C$_{16}$H$_{28}$Mg$_3$N$_2$O$_{24}$ (No. 2) by r²SCAN+rVV10 => average volume per atom 8.7 Å³/atom
C$_{14}$H$_{15}$N$_5$O$_6$ (No. 7) by r²SCAN+rVV10 => shortest N–N distance 1.33 angstrom, shortest C–C distance 1.37 angstrom
ScPd6Sn (P4/mmm) by r2SCAN meta-GGA => Sn 5p electron count per atom (filled states) 2.4, E$_F$-referenced center of mass of the occupied Sn 5p partial DOS -4.34 eV
AcRh2O6 (P-31m) by r2SCAN meta-GGA => E above hull 65 meV/atom, cohesive energy 5.15 eV atom⁻¹, theoretical density 7.00 g/cm³, formation enthalpy with spin-orbit coupling -1.659 eV atom⁻¹
Sc$_2$Rh$_5$B$_2$As (No. 127) by r2SCAN meta-GGA => partial DOS of Sc 3d states at E$_F$ per eV and Sc atom 0.25, partial DOS of Rh 4d states at E$_F$ per eV and Rh atom 0.23, partial DOS of B 2p states at E$_F$ per eV and B atom 0.11, partial DOS of As 4s states at E$_F$ per eV and As atom 0.067, partial DOS of As 4p states at E$_F$ per eV and As atom 0.18
Fe2Co3Zn (Cmmm) by r2SCAN meta-GGA => Fe 3d electron count per atom (filled states) 6.7, E$_F$-referenced center of mass of the occupied Fe 3d partial DOS -3.27 eV, Co 3d electron count per atom (filled states) 7.9, E$_F$-referenced center of mass of the occupied Co 3d partial DOS -2.56 eV, Zn 3d electron count per atom (filled states) 9.9, E$_F$-referenced center of mass of the occupied Zn 3d partial DOS -7.56 eV
Rb$_5$Ni$_2$O$_4$ (No. 2) by r2SCAN meta-GGA => average volume per atom 22.6 Å³/atom
Pa2IrS6 (P21/c) by r2SCAN meta-GGA => magnetization 0.064 T, spin polarization of the density of states at the Fermi level 100 %
Cu$_3$Ag (No. 12) by r2SCAN meta-GGA => formation energy from the elements 0.09 eV atom⁻¹
Pb$_5$Bi$_2$Se$_8$ (No. 164) by r²SCAN+rVV10 => calculated bandgap energy 0.62 eV
Zn4MnTe5 (I-4) by r²SCAN+rVV10 => zinc electric field gradient (V$_{zz}$) -0.28 ×10²¹ V/m², η of the EFG at Zn 0.62, modulus of the zinc nuclear quadrupole coupling e²Qq/h 0.831 MHz, highest Zn NQR frequency 0.234 MHz, manganese electric field gradient (V$_{zz}$) -0.127 ×10²¹ V/m², η of the EFG at Mn 0.00
KEuVO4 (Cmcm) by r2SCAN meta-GGA => formation energy from the elements -2.83 eV atom⁻¹
Au$_3$Ge$_2$Sb$_2$ (No. 2) by r2SCAN meta-GGA => unscreened Drude ħω_p 7.41 eV, minimum unscreened plasma energy over polarizations 5.94 eV, position of the lowest plasmon resonance 15.02 eV, plasmonic FOM (−Re ε/Im ε) at 633 nm 1.5, α$_s$ (opaque sample) 16 %, visible light transmission (VLT) through a 10 nm film 15 %
BaSrAgAu (No. 216) by r2SCAN meta-GGA => average volume per atom 30.7 Å³/atom
Ca$_2$Ir$_3$Ge$_4$ (No. 64) by r2SCAN meta-GGA => average interband dielectric loss factor ε″ over the 800–2500 nm band 37
Cs2Zn(CO3)2 (R-3m) by r²SCAN+rVV10 => average volume per atom 14.8 Å³/atom
Cu$_{12}$Sb$_3$AsS$_{16}$ (No. 38) by r2SCAN meta-GGA => bulk-to-shear modulus ratio 2.50, longitudinal sound velocity 5.05 km s⁻¹, transverse acoustic velocity 2.58 km s⁻¹, average sound velocity 2.89 km s⁻¹, θ$_{Debye}$ 322 K, lower limit of lattice thermal conductivity 0.80 W m⁻¹ K⁻¹
Ba2AgZn2 (Amm2) by r2SCAN meta-GGA => width of the hyperbolic frequency range 0.00 eV, average interband dielectric loss factor ε″ over the 800–2500 nm band 35
YTaPt$_2$Sn$_2$ (No. 31) by r2SCAN meta-GGA => modulus of rigidity (G) 63.2 GPa, Young modulus 164 GPa, transverse contraction ratio 0.30, theoretical density 11.3 g/cm³, hydrostatic bulk modulus 133 GPa, elastic anisotropy (universal index) 0.05
Ag2Zn2Al3 (P21/c) by r2SCAN meta-GGA => mean Ag Bader volume 21.6 Å³, mean Zn Bader volume 15.8 Å³, mean Al Bader volume 14.2 Å³
Ti$_5$InGa$_4$ (No. 123) by r2SCAN meta-GGA => CIELAB lightness L* 75, CIELAB red-green coordinate a* 0.00, CIE b* 2, C*$_{ab}$ 2
PbHg$_2$CdF$_8$ (No. 119) by r2SCAN meta-GGA => formation energy from the elements -2.07 eV atom⁻¹
Li$_3$InSb$_2$ (No. 72) by HSE06 hybrid DFT => calculated bandgap energy 0.00 eV
Nb$_2$Au$_2$Al (No. 65) by r2SCAN meta-GGA => partial DOS of Nb 4d states at E$_F$ per eV and Nb atom 1.14, partial DOS of Au 5d states at E$_F$ per eV and Au atom 0.17, partial DOS of Al 3p states at E$_F$ per eV and Al atom 0.36